compound  space group  case  method  remark  calculated band gap Eg [eV]  experiment
W2CrAlN2  P4mm, #99  -  DFT (r2SCAN)  -  0.00  -
Au2S3  Fdd2, #43  -  HSE06@PBE  doubtful: the step to a band edge, which was taken from another method's bands, may not hold here  0.84  -
ordered W0.25Mo0.75Te2  Pmm2, #25  +1.6% equibiaxial strain in (010)  GW (G₀W₀@PBE)  doubtful: the step to a band edge, which was taken from another method's bands, may not hold here  0.97  -
CePd2Ga2  P4/nmm  -0.75% biaxial strain in the (110) plane  DFT (PBEsol)  -  0.00  -
Li2RhAl  F-43m, #216  with the lattice vectors of Li2RhGa  DFT (PBEsol)  -  0.00  -
beta-Si3N4  -  -  HSE06@PBE  -  5.68  Si3N4 (amorphous): band gap 5.0 eV (approximate value)
hexagonal BaI2  -  -  DFT (PBE)  -  3.42  -
ordered Ga0.5Al0.5PN2  Pmm2, #25  with the lattice vectors of GaAlB2N4  DFT-LDA  -  0.00  -
RbSr2AsI2  P-6m2, #187  -  GW (G₀W₀@PBE)  -  1.58  -
ordered Ga0.75Al0.25P0.25As0.75  Amm2, #38  -0.8% [010] uniaxial strain  HSE06@PBE  -  1.44  -
Cr2F5  C2/c, #15  -2.25% [010] uniaxial strain  LDA+U  -  0.91  -
InAl2Sb3  Imm2  -  GW (G₀W₀@PBEsol)  -  1.18  -
WNbSe4  -  freestanding sheet  PBEsol+SOC  -  0.00  -
InAlPAs  P3m1  on the lattice of InGaPAs  DFT (PBEsol)  -  1.17  -
chalcopyrite CuAlTe2  -  +1.2% [110] uniaxial strain  hybrid DFT (HSE06)  -  1.91  unstrained CuAlTe2 (chalcopyrite, I-42d): band gap 2.06 eV (300 K)
YSc2InN4  R3m, #160  +0.75% equibiaxial strain in (0001)  DFT (PBE)  -  0.79  -